Simulation summary

Within PET-OMat-S (machine-learned potential), BaZrNi10 in P6/mmm is found to have a modulus of rigidity (Hill average) of 57.31 GPa, a Young's modulus E in the Hill approximation of 151.1 GPa, a second-order elastic constant C11 of 203.5 GPa, a second-order elastic constant C12 of 109.5 GPa, a second-order elastic constant C13 of 92.53 GPa and a second-order elastic constant C33 of 253.2 GPa.

InAlNSb in Cm was studied in PET-MAD-S 1.6 (machine-learned potential), where its modulus of rigidity (Hill average) equals 24.70 GPa, its Young's modulus E in the Hill approximation equals 64.34 GPa, its Voigt-Reuss-Hill Poisson ratio ν_VRH equals 0.302, its polycrystalline longitudinal sound velocity equals 3.900 km s⁻¹, its v_t (polycrystal) equals 2.076 km s⁻¹ and its Θ_D (elastic) equals 254.0 K.

Within PET-OMat-S (machine-learned potential), RuCuAl in F-43m is found to have a modulus of rigidity (Hill average) of 10.19 GPa, a Young's modulus E in the Hill approximation of 29.89 GPa, a second-order elastic constant C11 of 157.5 GPa, a second-order elastic constant C12 of 144.9 GPa, a second-order elastic constant C44 of 14.06 GPa and a Voigt-Reuss-Hill Poisson ratio ν_VRH of 0.467.

Within PET-OMat-S (machine-learned potential), Zr2PtNi in P4/mmm is found to have a modulus of rigidity (Hill average) of 14.97 GPa, a Young's modulus E in the Hill approximation of 43.41 GPa, a second-order elastic constant C11 of 152.4 GPa, a second-order elastic constant C12 of 138.2 GPa, a second-order elastic constant C13 of 143.2 GPa and a second-order elastic constant C33 of 155.3 GPa.

Hg2Mg3S4Se in R3m was studied in PET-MAD-S 1.6 (machine-learned potential), where its modulus of rigidity (Hill average) equals 16.30 GPa, its Young's modulus E in the Hill approximation equals 44.44 GPa, its second-order elastic constant C11 equals 75.66 GPa, its second-order elastic constant C12 equals 45.37 GPa, its second-order elastic constant C13 equals 40.06 GPa and its second-order elastic constant C33 equals 84.46 GPa.

Within SevenNet-l3i5 (machine-learned potential), VWCN in P3m1 is found to have a modulus of rigidity (Hill average) of 162.5 GPa, a Young's modulus E in the Hill approximation of 414.7 GPa, a second-order elastic constant C11 of 553.2 GPa, a second-order elastic constant C12 of 251.6 GPa, a second-order elastic constant C13 of 117.3 GPa and a second-order elastic constant C33 of 696.4 GPa.

Within EAM (force field), NiAg in R-3m is found to have a modulus of rigidity (Hill average) of 37.02 GPa, a Young's modulus E in the Hill approximation of 101.2 GPa, a second-order elastic constant C11 of 189.7 GPa, a second-order elastic constant C12 of 100.6 GPa, a second-order elastic constant C13 of 90.73 GPa and a second-order elastic constant C33 of 200.2 GPa.

Within MACE-MPA-0 (machine-learned potential), KCrS2 in R-3m is found to have a modulus of rigidity (Hill average) of 36.31 GPa, a Young's modulus E in the Hill approximation of 91.50 GPa, a second-order elastic constant C11 of 124.1 GPa, a second-order elastic constant C12 of 41.88 GPa, a second-order elastic constant C13 of 33.44 GPa and a second-order elastic constant C33 of 108.2 GPa.

Within DFT-PBE, α-WO3 in P4/nmm is found to have a modulus of rigidity (Hill average) of 90.91 GPa, a Young's modulus E in the Hill approximation of 226.9 GPa, a second-order elastic constant C11 of 336.0 GPa, a second-order elastic constant C12 of 187.6 GPa and a second-order elastic constant C13 of 81.57 GPa.

Within PET-OMat-S (machine-learned potential), LaNdH6 in R-3m is found to have a modulus of rigidity (Hill average) of 30.71 GPa, a Young's modulus E in the Hill approximation of 81.52 GPa, a second-order elastic constant C11 of 160.8 GPa, a second-order elastic constant C12 of 49.00 GPa, a second-order elastic constant C13 of 25.84 GPa and a second-order elastic constant C33 of 185.4 GPa.

Within PET-MAD-S 1.6 (machine-learned potential), ordered Hf0.25Ti0.75Si2 in C222 is found to have a modulus of rigidity (Hill average) of 104.8 GPa and a Young's modulus E in the Hill approximation of 247.5 GPa.

Fe3Co2Pd in P-3m1 was studied in MACE-MPA-0 (machine-learned potential), where its modulus of rigidity (Hill average) equals 67.49 GPa, its Young's modulus E in the Hill approximation equals 181.1 GPa, its second-order elastic constant C11 equals 317.8 GPa, its second-order elastic constant C12 equals 142.5 GPa, its second-order elastic constant C13 equals 112.2 GPa and its second-order elastic constant C33 equals 342.8 GPa.